First-principles data

B₆C (R3̄m), Ga atom occupying a C lattice site, 1-in-8 replacement; HSE06; density of states within about 0.4 eV of the Fermi level: 0.046 states/eV per atom